First-principles data

At the DFT-PBEsol level, a neutral Ni monovacancy (V_Ni) (4-fold site) in TiCoNi₂Si₂ (P2₁/m) (24-atom cell, from the pure elements) shows a formation energy of 1.80 eV.
At the r2SCAN+rVV10 level, a sheet of NiTa₂F₁₂ (P1̄) (1 layer) shows a formation energy of -3.24 eV per atom.
According to DFT (LDA), Mg₅LaAg₄ (101) (P4/mmm) (9.7 Å film) has a density of states within about 0.2 eV of the Fermi level of 0.519 states/eV per atom.
According to DFT (LDA), Sc₂Ni₂Zn (010) (Immm) (10.2 Å film) has a work function of 4.16 eV.